Ga DB (As_2O back-bonded) near Al2O3/In0.5Ga0.5As(001) with cation termination, 0.5 Å into the In0.5Ga0.5As from interface 1, the upper cation-terminated (001) face of In0.5Ga0.5As against Al2O3, total charge 0, reaction: Ga• + H2O → Ga-OH + H by RPBE (remark: one path at one site in one model; the released atom ends up bonded, not free; not checked against measurements) => energy of the transition state relative to the neutral dangling bond alone and H2O in the gas 1.14 eV
near-interface trivalent silicon (two Si back bonds, one O back bond), Al2O3 on Si(001), 0.6 Å into the Si from interface 2, the lower (001) face of Si against Al2O3, total charge 0, reaction: Si• + H2O → Si-OH + H by r²SCAN (remark: one path at one site in one model; a route with other bond changes is lower; the released atom ends up bonded, not free; not checked against measurements) => energy of the transition state relative to the neutral dangling bond alone and H2O in the gas 0.47 eV
silicon dangling bond backed by two Si and one O near the interface of SiO2 on Si0.75Ge0.25(001) biaxially strained to Si, 0.7 Å into the Si0.75Ge0.25 from interface 2, total charge 0, reaction: Si• + H2O → Si-OH + H by HSE (remark: one path at one site in one model; the released atom ends up bonded, not free; an end point may not be fully relaxed; more than one step, with one saddle converged; not checked against measurements) => energy of the transition state relative to the neutral dangling bond alone and H2O in the gas 1.11 eV
a Si dangling bond (backed by two O and one Si) near the interface of SiO2 on Si(110), 1.4 Å into the amorphous SiO2 from interface 1, total charge 0, reaction: Si• + H2O → Si-OH + H by LC-ωPBE (remark: one path at one site in one model; the released atom ends up bonded, not free; an end point may not be fully relaxed; more than one step, with one saddle converged; not checked against measurements) => energy of the transition state relative to the neutral dangling bond alone and H2O in the gas 0.57 eV